First-principles data

With LAK on r2SCAN geometries, we obtain for Zn2SnO4 (P4122) with 12.5% of the Sn sites occupied by Mo (1.5×10²¹ cm⁻³) (periodic dopants in charge state q = 0, undoped lattice parameters from r2SCAN, w/o SOC) (remark: not checked against measurements) a mean energy of the minority-spin Mo d level in the conduction band (above the valence band edge) of 4.20 eV, a bottom of the minority-spin Mo d level in the conduction band (above the valence band edge) of 3.68 eV, a top of the minority-spin Mo d level in the conduction band (above the valence band edge) of 4.85 eV, a filling of the minority-spin Mo d level in the conduction band of 0.0 % and a share on Mo of the minority-spin Mo d level in the conduction band of 69 %.